{"formula": "InGaZnO4 in a low-density amorphous state at 4.75 g/cm³", "case": "O atom (bonded to 2 In and 1 Ga at 1.84 to 2.10 Å), pristine, quenched model 8", "xc": "r²SCAN", "remark": "such values missed their lab check; a learned potential made the glass", "quadrupole coupling C_Q of ¹⁷O [MHz]": 4.07, "field-gradient asymmetry η": 0.53}
{"formula": "clean TiN(100) surface", "case": "reaction Mo(PhEt)2 → Mo(PhEt)* + PhEt* (Mo(PhEt)2 = bis(ethylbenzene)molybdenum), 1.16 nm² surface unit cell", "xc": "RPBE//r2SCAN+rVV10", "remark": "not checked against measurements; a structure isn't fully relaxed", "reaction energy (from the separated reactants to the adsorbed products) [eV]": 0.40}
{"formula": "gas-phase reaction Bi(NEtMe)3 + NH3 → Bi(NH2)(NEtMe)2 + HNEtMe", "xc": "transition-state theory on ωB97M-V//PBE0-D3(BJ)", "remark": "not checked against measurements; the barrier from the reactants' complex may be much higher", "log10 of the rate per molecule in s⁻¹ under 100 Pa of the co-reactant (200 °C)": -4.7, "log10 of the rate per molecule in s⁻¹ under 100 Pa of the co-reactant (300 °C)": -3.5, "log10 of the rate per molecule in s⁻¹ under 100 Pa of the co-reactant (400 °C)": -2.6}
{"formula": "CO2 on hydroxylated bixbyite Y2O3(111) with 3.1 bridging OH per nm²", "case": "not dissociated, surface concentration 0.52E14 cm-2", "xc": "r2SCAN+rVV10", "deformation energy of the surface [eV]": 1.07, "deformation energy of the adsorbate [eV]": 2.62, "interaction energy of the deformed adsorbate and surface [eV]": -5.47, "nonlocal dispersion term of the adsorption energy [eV]": -0.20, "zero-point energy change on adsorption [eV]": 0.06, "highest harmonic wavenumber of the adsorbate [cm-1]": 1627}
{"formula": "5-layer stack of WS2 in AbA BcB AbA BcB CbC stacking", "case": "stacking listed bottom to top, anions in uppercase", "xc": "optB86b-vdW", "remark": "not checked against measurements", "lattice constant (fixed at the lone layer's) [Å]": 3.168, "interlayer binding energy (per interface) [meV/Å²]": 25.18, "electrostatic potential step (vacuum above minus below) [mV]": -57.5, "out-of-plane 2D polarization (positive upward) [pC/m]": -0.509}
{"formula": "reaction Mo(acac)* + O* → Mo* + CH3C(O)2CHC(CH3)O* on Mo(321)", "case": "acac: acetylacetonate", "xc": "optB88-vdW//rev-vdW-DF2", "remark": "this method puts whole depositions too far uphill", "reaction energy (each species adsorbed separately) [eV]": 1.14}
{"formula": "the aqueous reaction HCl + Ti(OH)2(OOH)(NHTi(OH)3) → TiCl(OH)2(OOH) + Ti(OH)3(NH2)", "case": "undissociated molecules at 1 mol/L in pure water, no explicit solvent", "xc": "ωB97M-V/SMD//B3LYP-D4", "remark": "checked against only a few measurements", "Gibbs energy of reaction at 25 °C [kJ/mol]": -83.7, "electronic energy of reaction [kJ/mol]": -83.5}
{"formula": "hydroxylated ZrO2(-111) in the monoclinic phase, with 4.5 bridging OH/nm²", "case": "bis(ethylcyclopentadienyl)ruthenium adsorbed on a full inhibitor layer of 3-hexyne (bound by hexyne + H* → C6H11*; 3.0 per nm²), less one molecule per cell,, 1.33 nm² periodic slab, gas held at 10 Pa", "xc": "transition-state theory on ωB97M-V//r2SCAN+rVV10", "remark": "not checked against measurements; the reference layer relaxed to a lower form; with estimated vibrations", "log10 of the equilibrium fractional coverage by the intact molecule, ignoring reactions (250 °C)": -5.9}
{"formula": "w-AlN:In with In at 8.33% of cation sites, filling adjacent (0001) cation layers successively", "case": "relaxed lattice, Al44In4N48 simulation cell, single ferroelectric domain", "xc": "r²SCAN", "remark": "not checked against measurements", "elastic constant C11 [GPa]": 381, "elastic constant C12 [GPa]": 133, "elastic constant C13 [GPa]": 105, "elastic constant C33 [GPa]": 374, "elastic constant C44 [GPa]": 112}
{"formula": "gaseous SiFI⁺", "case": "doublet, cation of: fluoroiodosilylene", "xc": "ωB97X-D3(BJ)", "Hirshfeld charge on the Si atom [e]": 0.73, "Hirshfeld charge on the F atom [e]": -0.09, "Hirshfeld charge on the I atom [e]": 0.36, "Hirshfeld spin population on the Si atom": 0.62, "Hirshfeld spin population on the F atom": 0.07, "Hirshfeld spin population on the I atom": 0.31}
{"formula": "gaseous C5Me5", "case": "name: pentamethylcyclopentadienyl radical", "xc": "CCSD(T)//ωB97X-D3(BJ)", "adiabatic ionization energy [eV]": 6.98, "adiabatic electron affinity [eV]": 1.32}
{"formula": "He–Zr pair (neutral atoms, isolated)", "case": "most stable electronic state found within the spin-unrestricted approach", "xc": "scalar-relativistic MP2", "remark": "unlike r2SCAN's", "net number of unpaired spins (1.5 Å apart)": 2, "net number of unpaired spins (1.6 Å apart)": 2, "net number of unpaired spins (1.8 Å apart)": 2, "net number of unpaired spins (2 Å apart)": 2, "net number of unpaired spins (2.2 Å apart)": 2, "net number of unpaired spins (2.4 Å apart)": 2}
{"formula": "gas-phase dissociative ionization e⁻ + SiH2(NMe2)2 → SiH2(NMe2) + NMe2⁺ + 2 e⁻", "xc": "PBE0-D3(BJ)//ωB97X-D3(BJ)", "remark": "not checked against measurements; a ground state's spin is unsure; the ion is taken intact, though it has a lower isomer", "thermochemical threshold energy at 0 K [eV]": 12.42}
{"formula": "reaction CoCp(CO)2* → CoCp(CO)* + CO* on Si-terminated CoSi2(111)", "xc": "RPBE//rev-vdW-DF2", "remark": "this method puts whole depositions too far uphill", "reaction energy (each species adsorbed separately) [eV]": -0.90}
{"formula": "HfBr4/H(1 ML, fcc)/Ru(0001)", "case": "not dissociated, surface concentration 0.99E14 cm-2", "xc": "r2SCAN+rVV10", "deformation energy of the surface [eV]": 0.00, "deformation energy of the adsorbate [eV]": 0.00, "interaction energy of the deformed adsorbate and surface [eV]": -0.58, "nonlocal dispersion term of the adsorption energy [eV]": -0.47, "zero-point energy change on adsorption [eV]": 0.01, "highest harmonic wavenumber of the adsorbate [cm-1]": 277}
{"formula": "OH⁻-mediated Ga–P bond scission in the GaP model cluster Ga(OH)2(H2O)-PH2 in water", "case": "3 more waters included explicitly, 1 mol dm⁻³ etchant, proceeds by hydrolysis", "xc": "DLPNO-CCSD(T)/CBS//B3LYP-D4 plus ωB97M-V/SMD solvation", "remark": "this method missed its lab check; includes the metal's uptake of water; the metal may hold too few waters", "Gibbs energy of the reactant complex relative to the separated reactants (25 °C) [kJ/mol]": -52.1, "Gibbs energy of the first transition state relative to the separated reactants (Ga-O forms and Ga-P breaks, 25 °C) [kJ/mol]": 42.9, "Gibbs energy of the intermediate relative to the separated reactants (with the bond broken and no new group other than water on the metal, 25 °C) [kJ/mol]": 23.0, "Gibbs energy of the product complex relative to the separated reactants (25 °C) [kJ/mol]": -62.0}
{"formula": "gas-phase reaction SeF2 + H2O → SeF(OH) + HF", "xc": "PBE0-D3(BJ)", "remark": "not checked against measurements", "reaction enthalpy at 298 K [kJ/mol]": -19.3, "reaction entropy at 298 K and 1 bar [J/(mol K)]": -1}
{"formula": "c-boron arsenide", "case": "Cl_{As}, neutral defect with 2 unpaired electrons, concentration 1 × 10²⁰ cm⁻³", "xc": "PBEsol (partly with r2SCAN force constants) + T-matrix and Boltzmann transport", "remark": "the same calculation in r2SCAN missed its lab check; leaves out scattering by the defect's spin or reorientation; from a small supercell, whose images affect the defect strongly", "mean phonon-defect scattering rate from the force-constant change alone (1.5 THz) [ns⁻¹]": 0.87, "mean phonon-defect scattering rate from the force-constant change alone (2 THz) [ns⁻¹]": 25, "mean phonon-defect scattering rate from the force-constant change alone (3 THz) [ns⁻¹]": 44, "mean phonon-defect scattering rate from the force-constant change alone (4 THz) [ns⁻¹]": 97, "mean phonon-defect scattering rate from the force-constant change alone (6 THz) [ns⁻¹]": 59, "mean phonon-defect scattering rate from the force-constant change alone (8 THz) [ns⁻¹]": 63}
{"formula": "gaseous Ru(NH2)", "case": "name: amidoruthenium", "xc": "binary-encounter-Bethe (BEB) theory on Hartree-Fock orbitals with an ωB97M-V threshold", "remark": "not checked against measurements; Hartree-Fock's electronic state may differ from DFT's", "total electron-impact ionization cross section at 50 eV [Å²]": 9.45, "total electron-impact ionization cross section at 70 eV [Å²]": 9.76, "total electron-impact ionization cross section at 100 eV [Å²]": 9.44, "total electron-impact ionization cross section at 200 eV [Å²]": 7.56, "total electron-impact ionization cross section at 500 eV [Å²]": 4.50, "total electron-impact ionization cross section at 1000 eV [Å²]": 2.75}
{"formula": "gas-phase dissociative ionization e⁻ + SnCl(OEt) → SnCl + OEt⁺ (rearranged) + 2 e⁻", "xc": "CCSD(T)//ωB97X-D3(BJ)", "remark": "not checked against measurements", "thermochemical threshold energy at 0 K [eV]": 9.86}
{"formula": "H-terminated 4H-SiC(000-1)", "case": "reaction H(g) + H* → H2(g) (abstraction by a radical) at a surface C atom, surface cell area 0.98 nm²", "xc": "RPBE//r2SCAN+rVV10", "remark": "not checked against measurements", "adsorption energy before reaction (negative if bound) [eV]": 0.08, "reaction energy (from the separated reactants to the separated products) [eV]": -0.33, "reaction energy (from the separated reactants to the adsorbed products, before desorption) [eV]": -0.31, "desorption energy of the gaseous product [eV]": -0.02}
{"formula": "gas-phase dissociative electron attachment e⁻ + B(iPr)Cl2 → BCl2 + iPr⁻", "xc": "CCSD(T)//ωB97X-D3(BJ)", "remark": "not checked against measurements", "thermochemical threshold energy at 0 K [eV]": 4.47}
{"formula": "ZrSiO4 (amorphous)", "case": "reaction Zr-O + H2O → Zr-OH + H-O of one molecule with one Zr-O bond, at a typical 2.12 Å bond making Zr–O–Zr angles of 109° and 132°, target Zr bonded to 7 O, leaving O to 3 Zr", "xc": "r2SCAN+rVV10", "remark": "a learned potential made the glass; other bonds change too; rough, as the saddle's unstable mode wasn't resolved; the attacked bond doesn't fully break; includes a lasting rearrangement of the glass", "zero-point correction to the transition-state energy (relative to the free gas and the empty glass) [eV]": 0.10}
{"formula": "Mo/o-Hf0.5Zr0.5O2/Mo stack in short circuit ((001)-oriented Pca2_1 film, (110)-oriented metal)", "case": "8 cation planes thick, ordered alloy, bcc Mo strained to fit the film, abrupt single-domain model, polarization counted from cubic fluorite, with 1/2 O removed for each outermost cation at its top interface", "xc": "RPBE on r2SCAN+rVV10 geometries", "remark": "not checked against measurements", "difference between the polarities in the two interfaces' mean electron barrier (polarized up minus down) [eV]": -0.17, "energy difference between the polarities (polarized up minus down) [J/m²]": 0.19}
{"formula": "In-Ga-Zn oxide (amorphous, 2:2:1 metal atomic ratio)", "case": "O atom (neighbours In at 2.12 Å (which has 5 O), In at 2.15 Å (5 O), In at 2.27 Å (6 O), In at 2.40 Å (5 O); 2.55 Å from the defect) at interstitial H (charge -1; as H on metal; nearest metals In at 1.9 Å, In at 2.0 Å, In at 2.8 Å, In at 3.1 Å and In at 3.4 Å)", "xc": "HSE06 on r2SCAN geometries", "remark": "such values missed their lab check; a learned potential made the glass; usually not the lowest form at this charge", "quadrupole coupling C_Q of ¹⁷O [MHz]": 2.50, "field-gradient asymmetry η": 0.73}
{"formula": "single Ru adatom on Co(0001) with Al in a quarter of its top layer", "xc": "r2SCAN+rVV10", "remark": "this method missed its lab check on metal adatoms; the added element's arrangement is assumed", "adsorption energy from the free atom (negative if bound) [eV]": -4.995}
{"formula": "nitrogen-on-oxygen substitutional defect in amorphous indium-gallium-zinc oxide (In:Ga:Zn molar ratio of 2:1:3)", "case": "relative to half a molecule each of N2 and O2, electron chemical potential at the CBM, O site with original nearest neighbours Zn at 1.85, 2.10 Å and In at 2.15 Å", "xc": "r²SCAN", "remark": "a learned potential made the glass; not checked against measurements, and a related check on crystals missed; one site in one model", "formation energy (charge +1) [eV]": 4.78, "formation energy (charge -1) [eV]": 4.05}
{"formula": "In-Ga-Zn oxide (amorphous, 2:1:1 metal atomic ratio)", "case": "In atom (neighbours O at 2.10, 2.11, 2.20 and 2.22 Å; H at 1.80 Å; nearest metal In at 3.28 Å; 1.8 Å from the defect) at an O vacancy holding one H (charge +1; as H on metal; the missing O was bonded to 3 In and 1 Zn; nearest metals In at 1.9 Å, In at 2.5 Å, Zn at 2.6 Å, In at 2.7 Å and In at 3.3 Å)", "xc": "LAK on r2SCAN geometries", "remark": "such values missed their lab check, which had only other elements; a learned potential made the glass; includes a lasting rearrangement of the glass", "quadrupole coupling C_Q of ¹¹⁵In [MHz]": -240, "field-gradient asymmetry η": 0.31}
{"formula": "organosilicate glass (SiCOH) with one methyl group to three Si (modelled as Si30C10O55H30)", "case": "reaction Si-CH3 + NH3 → Si-NH2 + CH4 of one molecule with one Si-CH3 bond, at one 1.83 Å bond picked for a low transition state, with the attacked Si bonded to 3 O and 1 C, and the leaving C to 3 H and 1 Si at angles of 110°, 111° and 112° to the bond", "xc": "r2SCAN+rVV10", "remark": "this method missed its lab check on reaction energies; the glass is a bond-switching model", "reaction energy (from the free gas and the empty glass, with the by-product removed to the gas, negative if favourable) [eV]": -0.80}
{"formula": "CaCu5-type SrCu5", "case": "(0001) surface orientation, in-plane transport direction orthogonal to [11-20], no grain boundaries, purely diffuse surface scattering", "xc": "r2SCAN + a Boltzmann size-effect model", "remark": "not checked against measurements; its bulk resistivity comes from a calculation that missed its lab check", "thin-film resistivity at 295 K (5 nm thick) [μΩ cm]": 23.4, "thin-film resistivity at 295 K (10 nm thick) [μΩ cm]": 18.8, "thin-film resistivity at 295 K (20 nm thick) [μΩ cm]": 16.1}
{"formula": "third intermediate in the aqueous cleavage of the Si-N bond of Si(NH2)2F-NHSiH3 (a cluster model of silicon nitride) by water", "case": "4 further explicit waters, in pure water, associative path; at this point: adduct", "xc": "ωB97M-V/SMD//B3LYP-D4", "Si-N Wiberg bond order (bond to the leaving group)": 0.76, "intrinsic atomic orbital charge on the central Si [e]": 1.81, "intrinsic atomic orbital charge on the leaving N [e]": -1.19, "Si-O Wiberg bond order (new bond)": 0.66}
{"formula": "In-Ga-Zn oxide (amorphous, 1:1:4 metal atomic ratio)", "case": "O atom (bonded to 2 Ga and 1 Zn; 3.82 Å from the defect) (the lower in shift of 2 such) at interstitial H (charge +1; as a hydroxyl; nearest metals Zn at 2.3 Å, Zn at 2.5 Å, Zn at 2.5 Å, In at 2.6 Å and Ga at 2.7 Å)", "xc": "r²SCAN", "remark": "not checked against measurements; a learned potential made the glass; without the cell's charged background, about 0.2 eV higher per unit of positive charge; with the core hole its sign may differ", "initial-state O 1s binding-energy shift (relative to its element's mean in the defect-free film) [eV]": -0.23, "initial-state O 1s binding-energy shift (relative to the same atom without the defect) [eV]": -0.33}